EuCd₁₁ in #141 | MGGAC | density of states N(E) averaged over approximately EF ± 0.4 eV 0.536 states/eV per atom | spin polarization ratio near the Fermi energy 58.77 % | max. atomic spin moment ms 6.610 μB
Pd₃Te₈ in #148, Pt_Pd, 1/9 substitution | r2SCAN+SOC (remark: doubtful: it includes the strain energy of another functional's geometry) | substitution energy -0.01 eV
Mg₄NbPd₅ in #123 | PET-MAD-S 1.6 (machine-learned potential) (remark: without LO-TO splitting) | highest optical phonon frequency at Γ 305 cm^-1
Hf2FeSi2 in C2/m, Al substituting for Si (next to 1 Fe, 7 Hf and 1 Si), 1 in 12 | r2SCAN+SOC | density of states N(E) averaged over approximately EF ± 0.4 eV 0.491 states/eV per atom
MgIrGe in #189 | r2SCAN meta-GGA | volume per atom 15.9 Å³/atom
Rh5Al in P4/mmm, (101) surface, 10.6 Å film | r2SCAN meta-GGA | electron work function 4.53 eV
half-Heusler ScNiSb in F-43m, (110) surface, 8.5 Å film | r2SCAN meta-GGA | E_vac − E_VBM 3.88 eV
Sc₂CuGa₃ in #156 | PET-OMAD-S (machine-learned potential) (remark: without LO-TO splitting) | highest optical phonon frequency at Γ 257 cm^-1